DFT results

Formula, System, Theory, "Theoretical band gap of the thin slab before the reaction step, including surface states [eV]", "Slab valence band maximum (VBM) including surface states, relative to vacuum, before reaction [eV]", Slab LUMO energy vs. vacuum before the reaction step [eV], "Theoretical HOMO–LUMO gap of the thin slab at the transition state, including surface states [eV]", "Theoretical E_gap (thin slab, incl. surface states, products adsorbed) [eV]"
single-silanol-terminated (101) surface of α-cristobalite SiO₂ with a hydroxyl density of 4.9 nm⁻², "etch step (*O)3SiF + CF4(g) → (*O)2SiF2 + *OCF3 (CF4 breaking the Si-O back bond), 1.63 nm² cell", HSE06-D3(BJ)//r²SCAN+rVV10, 7.75, -9.15, -1.40, 3.39, 7.68